bare (0001) face of ruthenium, reaction Ru(chd)(CO)3 → C9H7O3Ru* + H* (by C-H scission; Ru(chd)(CO)3 = tricarbonyl(1,3-cyclohexadiene)ruthenium) at a full inhibitor layer of ethanol (bound by EtOH → C2H5O* + ½ H2; 5.7 per nm²), 1.57 nm² supercell; rev-vdW-DF2//r²SCAN+rVV10 (remark: not checked against measurements; an unconfirmed saddle; the inhibitors move aside, over an unknown barrier); transition-state energy (relative to the separated reactants) 1.48 eV; activation barrier (from the adsorbed state) 1.88 eV; shift of the transition-state energy by the inhibitor (inhibited less uninhibited surface, each at its best site) 3.88 eV
standard-density a-SiO2 network prepared by the bond-switch technique, reaction Si-O + HF → Si-F + H-O of one molecule with one Si-O bond, single typical site: bond length 1.63 Å, Si under attack with 4 O neighbors, departing O with 2 Si neighbors and a bond angle of 130°; PBE0-D3(BJ) on r²SCAN+rVV10 geometries (remark: barely checked against measurements; the glass is a bond-switching model; probably about 0.2 eV too low, to judge by coupled cluster on molecules); transition-state energy (relative to the free gas and the empty glass) 1.18 eV; activation barrier (from the molecule's lowest state beside the bond) 1.57 eV
amorphous Al2O3 with 7.2 OH per nm², reaction O-H* + MoF6 → O-MoF5* + HF at a full inhibitor layer of acetic acid (bound by AcOH + OH* → C2H3O2* + H2O; 5.4 per nm²), 1.11 nm² cell; optB88-vdW//r²SCAN+rVV10 (remark: not checked against measurements; from a constrained structure, not a true saddle; its electronic state is in doubt; one patch of a glass that a learned potential made; the constraint may raise the top; the reference layer relaxed to a lower form; the slab has a lower form; the true top may be higher); transition-state energy (relative to the separated reactants) 2.30 eV; activation barrier (from the adsorbed state) 2.85 eV; shift of the transition-state energy by the inhibitor (inhibited less uninhibited surface, each at its best site) 3.23 eV
amorphous Si3N4 with 4.3×10¹⁴ cm⁻² NH2 and 4.3×10¹⁴ cm⁻² NH, reaction [C3H4F3S]* + MoO2Cl2 → Cl* + [C3H4F3S]MoO2Cl at a full inhibitor layer of CF3C2H4SH (bound by CF3C2H4SH + NH2* → C3H4SF3* + NH3; 3.4 per nm²), 1.16 nm² supercell; r²SCAN+rVV10 (remark: not checked against measurements; from a constrained structure, not a true saddle; its edge-sharing tetrahedra may be unusually reactive; one patch of a glass that a learned potential made; the slab has a lower form; the true top may be higher); transition-state energy (relative to the separated reactants) -0.27 eV; activation barrier (from the adsorbed state) 0.28 eV
bare (110) face of tungsten, reaction [C2H5O]* + Ru(tmm)(CO)3 → [C2H5O]Ru(tmm)(CO)2* + CO (Ru(tmm)(CO)3 = tricarbonyl(trimethylenemethane)ruthenium) at a full inhibitor layer of ethanol (bound by EtOH → C2H5O* + ½ H2; 6.7 per nm²), 1.48 nm² supercell; r²SCAN+rVV10 (remark: not checked against measurements; from a constrained structure, not a true saddle); transition-state energy (relative to the separated reactants) 5.05 eV; activation barrier (from the adsorbed state) 5.46 eV
bare a-HfO2, reaction [C4H9S]* + MoO2Cl2 → Cl* + [C4H9S]MoO2Cl at a full inhibitor layer of butanethiol (bound by BuSH → C4H9S* + H*; 0.8 per nm²), 1.19 nm² supercell; rev-vdW-DF2//r²SCAN+rVV10 (remark: not checked against measurements; an unconfirmed saddle; one patch of a glass that a learned potential made); transition-state energy (relative to the separated reactants) -0.90 eV; activation barrier (from the adsorbed state) 1.19 eV
bare Cu(111), reaction HfCl4 → HfCl3* + Cl* at a full inhibitor layer of diethyl sulfide (bound by Et2S → C4H9S* + ½ H2; 2.7 per nm²), less one molecule per cell,, 1.48 nm² cell; optB88-vdW//r²SCAN+rVV10 (remark: not checked against measurements; the inhibitors move aside, over an unknown barrier); transition-state energy (relative to the separated reactants) -0.97 eV; activation barrier (from the adsorbed state) 0.26 eV; shift of the transition-state energy by the inhibitor (inhibited less uninhibited surface, each at its best site) -0.27 eV; reaction energy (from the separated reactants to the adsorbed products) -1.03 eV
amorphous phase of TiSi2O6, reaction Ti-O + H2O → Ti-OH + H-O of one molecule with one Ti-O bond, at a 1.81 Å scissile bond chosen as representative, where the attacked titanium has 4 O ligands and the leaving oxygen binds 1 Si and 1 Ti at 155° to the bond; rev-vdW-DF2 on r²SCAN+rVV10 geometries (remark: barely checked against measurements; a learned potential made the glass; probably about 0.2 eV too low, to judge by coupled cluster on molecules; the search is unsure in glasses with a metal; the attacked bond doesn't fully break); transition-state energy (relative to the free gas and the empty glass) 0.38 eV